Simulation summary

Calculations on an interface-adjacent H interstitial in the Al2O3/In0.5Ga0.5As(110) heterostructure (0.1 Å into the amorphous Al2O3 from interface 2, the lower (110) face of In0.5Ga0.5As against Al2O3, bonded to 1 As at charge +1, bonded to 1 As at charge -1) with HSE06 (remark: one site in one model; shallow levels aren't counted) yield a preferred charge state in the p-type limit (Fermi level at the In0.5Ga0.5As VBM) of 1 e and a lowest-energy charge state with the Fermi level at the In0.5Ga0.5As CBM of -1 e.